Simulation summary

DFT (PBE) gives the (100) facet of ordered In0.5Al0.5N (No. 33) (d_slab = 8.6 Å) a γ_surf of 1.6 J/m².
DFT (PBE) gives the (100) facet of Pb4SnSeTe4 (No. 44) (d_slab = 9.1 Å) an average nearest-neighbor distance ⟨d_NN⟩ of 3.005 angstrom, a film thickness measured between the outermost atomic centers of 7.204 angstrom and a shortest interatomic distance of 2.786 angstrom.